Q: What does r²SCAN give for the (118) SrCdBi2 surface (space group I4/mmm, tetragonal)?
A: The E_vac − E_F is 3.53 eV.

Task: estimate the r²SCAN result for the (110) Ag2TiIn surface (space group Fm-3m, cubic).
Answer: E_vac − E_F 4.39 eV

Task: estimate the r²SCAN result for the (100) surface of Pr12MgNi6 (space group Im-3) (no spin).
Answer: E_vac − E_F 2.91 eV

Task: estimate the r²SCAN result for the (112) surface of D023 ZrAl3 (space group I4/mmm).
Answer: E_vac − E_F 4.09 eV
Experiment gives ZrAl3 (phase not stated) a work function of 3.31 eV (1400 K, approximate).

Task: estimate the r²SCAN result for the (103) surface of Co4Ir5 (space group Immm).
Answer: E_vac − E_F 5.18 eV

Task: estimate the r2SCAN+rVV10 result for the (01-12) surface of In3Te2 (space group R-3m).
Answer: E_vac − E_F 4.26 eV

Q: What does r²SCAN give for the (010) surface of K2SnBi (space group Pbcm)?
A: The E_vac − E_F is 1.58 eV.

Q: What does r²SCAN give for the (111) La2Rh6B surface (space group Fm-3m, cubic)?
A: The E_vac − E_F is 3.65 eV.

Task: estimate the GGA-PBEsol result for the (10-11) Zr5Sb3S surface (space group P63/mcm, hexagonal).
Answer: E_vac − E_F 3.77 eV

Task: estimate the r2SCAN+rVV10 result for the (011) MnP-type palladium monogermanide surface (space group Pnma, orthorhombic).
Answer: E_vac − E_F 4.73 eV

Task: estimate the r²SCAN result for the (11-3) Ni3ZnB2 surface (space group C2/m, monoclinic) (no spin).
Answer: E_vac − E_F 5.08 eV

Task: estimate the r²SCAN result for the (110) Zr4BN surface (space group Cmmm, orthorhombic).
Answer: E_vac − E_F 4.28 eV

Task: estimate the r²SCAN result for the (116) ScMn2Ga5 surface (space group I4/mmm, tetragonal).
Answer: E_vac − E_F 4.09 eV

Task: estimate the r²SCAN result for the (310) A15 Nb3Te surface.
Answer: E_vac − E_F 3.83 eV

Task: estimate the r²SCAN result for the (01-12) surface of Pd20Te7 (space group R-3).
Answer: E_vac − E_F 4.74 eV

Task: estimate the r2SCAN+rVV10 result for the (001) surface of SbTeSe4 (space group P2/m).
Answer: E_vac − E_F 5.39 eV